Calculated properties

1. AlNb4SiN2 (space group P-6m2): r²SCAN enthalpy of formation -0.8 eV/atom
2. NbScCaBaO6 (space group F-43m): HISS calculated E_g 5.0 eV
3. MgCdZn2S4 (space group I-42m): PET-MAD-S 1.6+D3(BJ) (machine-learned potential) atomic volume 21 Å^3/atom
4. magnesium indium selenide (space group R-3m): r2SCAN+D3(BJ) enthalpy of formation -0.9 eV/atom
5. LiAlO2 (space group I-42d): HSE06 calculated E_g 7.0 eV
6. Na3TeO3F3 (space group R3), at 3 GPa: r²SCAN (remark: without LO-TO splitting) highest optical phonon frequency at Γ 809 cm-1
7. GaY2Lu2N5 (space group R-3m): r2SCAN+D3(BJ) (remark: without LO-TO splitting) highest optical phonon frequency at Γ 611 cm-1
8. InGa3NAs3 (space group Amm2): r²SCAN enthalpy of formation -0.1 eV/atom
9. Mo2Ta2CN (space group Pm): PBEsol atomic volume 13 Å^3/atom
10. Sn3S2I2 (space group C2/m): r2SCAN+rVV10 atomic volume 33 Å^3/atom
11. ordered Ba0.25Sr0.75HfO3 (space group P4/mmm): GW (G0W0@r2SCAN) calculated min. direct gap 5.861 eV
12. RhCo4 (space group I4/m), under biaxial strain of -1% in the (001) plane: LDA density of states within about 0.2 eV of the Fermi energy 1.555 states/eV per atom, spin polarization near the Fermi level -34.30 %, maximum atom-resolved spin moment 1.649 Bohr magnetons
13. GeSiCSn (space group P3m1): r²SCAN (remark: without LO-TO splitting) highest optical phonon frequency at Γ 700 cm-1
14. pyrophyllite dehydroxylate (Al2Si4O11): LDA calculated E_g 4.2 eV
15. GST-124 (space group R3m): r2SCAN+rVV10 atomic volume 32 Å^3/atom
16. Zn4Mg3Se7 (space group R3m): PBEsol Debye temperature from elastic constants 251.3 K